Calculated properties

Q: What does harmonic transition-state theory on rev-vdW-DF2 give for the fragmentation of surface-bound Mo(HCl)NCl3 into surface-bound MoNCl3 and HCl on the (001) face of beta-Mo2N terminated by molybdenum and nitrogen (remark: this method missed its lab check on barriers; only an estimate, as no saddle converged)?
A: The log10 k<sub>f</sub>(200 °C) in s⁻¹ is 10.5, the log10 k<sub>f</sub>(300 °C) in s⁻¹ is 10.9, the log10 k<sub>f</sub>(400 °C) in s⁻¹ is 11.2 and the log10 of the reverse rate constant in s⁻¹ at 300 °C, per site at unit coverages is 7.2.